Computed values

With RPBE//r2SCAN+rVV10, we obtain for the reaction Ru(EtCp)(NC4H4) → C11H12NRu* + H* (by C-H scission; Ru(EtCp)(NC4H4) = (ethylcyclopentadienyl)(pyrrolyl)ruthenium) on clean molybdenum (110) surface (1.12 nm² cell) (remark: r2SCAN+rVV10 missed its lab check on barriers; the adsorbed molecule has a nearly broken bond) an activation barrier from the adsorbed state of 0.54 eV.

Calculations on the reaction NH2* → NH* + H* (decomposition of an adsorbed fragment; the group's H moves to a surface C atom that is bonded to its site) at two bonded surface atoms (Si-NH2 and bare C) on otherwise H-covered (11-20) surface of 4H-SiC (1.07 nm² cell) with rev-vdW-DF2//r2SCAN+rVV10 (remark: r2SCAN+rVV10 missed its lab check on barriers) yield an activation energy of 2.08 eV and a ΔE‡_rev of 1.66 eV.

With HSE06-D3(BJ)//r2SCAN+rVV10 with a CCSD(T) cluster correction, we obtain for the etch step (*O)SiF3 + CF2(g) → SiF3-CF2-*O (CF2 inserting into the Si-O back bond; once the site has reacted with 2 HF) on hydroxylated (101) face of α-cristobalite (SiO2) bearing 4.9 Q³ silanols per nm² (1.63 nm² cell) (remark: r2SCAN+rVV10 missed its lab check on barriers) an activation energy from the adsorbed state of 1.21 eV, a relative TS energy (separated reactants = 0) of 0.87 eV and a backward activation energy Ea,b of 1.34 eV.

Calculations on the reaction butanal → butanal* (bound by its C and its O) on OH-terminated amorphous HfO2 (6.7 OH nm⁻²) (1.19 nm² cell) with r2SCAN+rVV10 (remark: this method missed its lab check on barriers; one patch of a glass that a learned potential made) yield an activation barrier from the adsorbed state of 0.37 eV and an ETS − E(separated reactants) of -0.85 eV.

With HSE06-D3(BJ)//r2SCAN+rVV10, we obtain for the reaction H* + H* → H2(g) (recombinative desorption) at the two atoms of one dimer (Ge-H and Sn-H) on otherwise clean Ge(001)-2×1 (2.56 nm² cell) (remark: r2SCAN+rVV10 missed its lab check on barriers; the surface rearranged as it relaxed) an activation energy of 1.57 eV and an activation energy of the reverse reaction starting from the adsorbed products of 0.84 eV.

Calculations on the reaction OH* + AcOH → OAc* + H2O (AcOH = acetic acid) on TiN(111) with θ(O) = 1 at the next N sites and θ(H) = 1/3 on top of the O (0.93 nm² cell) with r2SCAN+rVV10 (remark: this method missed its lab check on barriers; a lower path may exist; the saddle may be that of another motion) yield an activation barrier from the adsorbed state of 2.55 eV and an ETS − E(separated reactants) of 1.58 eV.

Calculations on the reaction Si-H* + TiBr4 → Si-Br* + TiHBr3 on Si(100)-(2×1), with one H on each dimer atom (1.18 nm² cell) with r2SCAN+rVV10 (remark: this method missed its lab check on barriers) yield an activation barrier from the adsorbed state of 1.06 eV and an ETS − E(separated reactants) of 0.67 eV.

Calculations on the reaction H* + H* → H2(g) (recombinative desorption) at the two atoms of one dimer (Ge-H and Si-H) on H-covered Ge(001)-2×1 (2.56 nm² cell) with HSE06-D3(BJ)//r2SCAN+rVV10 (remark: r2SCAN+rVV10 missed its lab check on barriers; a higher saddle may lie on the way; other bonds change too; the surface rearranged as it relaxed) yield an activation energy of 2.22 eV and an activation energy of the reverse reaction starting from the adsorbed products of 0.56 eV.

With HSE06-D3(BJ)//r2SCAN+rVV10, we obtain for the ligand transfer F* + SnCl4 → Cl* + SnFCl3, which hands Cl to a top Ga atom (originally bonded to 3 F and 2 O) on fluorinated β-Ga2O3(010), with 11.6 F per nm² (1.37 nm² cell) (remark: r2SCAN+rVV10 missed its lab check on barriers; a higher saddle may lie on the way; a lower path may exist; the barrier may be largely the molecule's release from another site; the surface is metastable, as it has a lower form) an activation energy from the adsorbed state of 0.59 eV, a transition-state energy vs. reactants at infinite separation of -0.74 eV, an Ea,rev (from the adsorbed products) of 0.73 eV and an overall barrier including desorption (largest rise from any state to a later one) of 1.37 eV.

With ωB97M-V//r2SCAN+rVV10, we obtain for the ligand transfer O* + COCl2 → O-COCl* + Cl*, which hands Cl to a top Mo atom (originally bonded to 6 O) on bare α-MoO3(010) (1.29 nm² cell) (remark: not checked against measurements; the slab may be too thin) an activation energy from the adsorbed state of 2.09 eV, a transition-state energy vs. reactants at infinite separation of 1.72 eV, an activation barrier in the reverse direction of 1.23 eV and a max_(i<j) (Ej − Ei) along the reaction path of 2.09 eV.

Calculations on the reaction Mo(CO)6 → Mo(CO)5* + CO on amorphous Si3N4 surface with 4.3 F atoms and 4.3 NH groups per nm² (1.16 nm² cell) with ωB97M-V//r2SCAN+rVV10 (remark: r2SCAN+rVV10 missed its lab check on barriers; its edge-sharing tetrahedra may be unusually reactive; one patch of a glass that a learned potential made; the slab has a lower form) yield an activation barrier from the adsorbed state of 1.28 eV and an ETS − E(separated reactants) of 0.63 eV.

Calculations on the reaction MoO2Cl2 → MoCl* + O* + O* + Cl* (in which further bonds part too) on clean tungsten (110) surface (1.13 nm² cell) with r2SCAN+rVV10 (remark: this method missed its lab check on barriers; a higher saddle may lie on the way; a lower path may exist; other bonds change too; the adsorbed molecule has a nearly broken bond) yield an activation barrier from the adsorbed state of 0.13 eV.

With rev-vdW-DF2//r2SCAN+rVV10, we obtain for the reaction O-H* + Ru(acac)2(CO)2 → O-Ru(acac)(CO)2* + Hacac (Ru(acac)2(CO)2 = bis(acetylacetonato)dicarbonylruthenium) on amorphous WO3 with 4.1 × 10¹⁴ OH/cm² (model of W native oxide) (1.46 nm² cell) (remark: r2SCAN+rVV10 missed its lab check on barriers; a higher saddle may lie on the way; one patch of a glass that a learned potential made; the saddle covers only part of the step) an activation barrier from the adsorbed state of 0.90 eV and an ETS − E(separated reactants) of -0.15 eV.

With rev-vdW-DF2 on r2SCAN+rVV10 geometries, we obtain for the reaction Ge-O + H2 → Ge-H + H-O of one molecule with one Ge-O bond in amorphous GeO2 (at the bond with the lowest transition state found) (remark: barely checked against measurements; a learned potential made the glass; probably about 0.2 eV too low, to judge by coupled cluster on molecules; reducing the cations instead may be far more favourable) a transition-state energy above the molecule's lowest state beside the bond of 1.36 eV.

Calculations on the reaction Mg(C5H5)2(g) → MgC5H5* + C5H5* (dissociative adsorption; MgC5H5 goes to the P atom and C5H5 to the In atom) at two bonded surface atoms (bare In and bare P) on clean InP (110) (1.47 nm² cell) with r2SCAN+rVV10 (remark: this method missed its lab check on barriers; a higher saddle may lie on the way; the saddle covers only part of the step; the saddle may be that of another motion) yield an activation energy from the adsorbed state of 0.95 eV, a saddle-point energy relative to the separated reactants of -0.24 eV, a reverse barrier (from the adsorbed state) of 0.75 eV and a ΔE‡_overall, largest rise from any state to a subsequent one of 0.95 eV.

With RPBE//r2SCAN+rVV10, we obtain for the reaction BH2* → BH* + H* (decomposition of an adsorbed fragment; the group's H moves to a surface Ge atom that is three or more bonds from its site, and its B atom bonds to a surface Ge atom that is bonded to its site) at the two atoms of one dimer (Ge-BH2 and Ge-H) on otherwise bare Ge(001)-(2×1) strained +1.5% in plane (2.64 nm² cell) (remark: r2SCAN+rVV10 missed its lab check on barriers; the surface rearranged as it relaxed) an activation energy of 1.71 eV and a ΔE‡_rev of 1.08 eV.